DFT results

The (0001) surface of Zr2CCl2 (P-3m1) was studied in DFT (r2SCAN), where its surface energy per unit area equals 0.03 J m-2.
Within DFT (r2SCAN), the (100) surface of Ti2ReGa5 (P4/mmm) (another cut) is found to have a surface energy per unit area of 1.26 J m-2.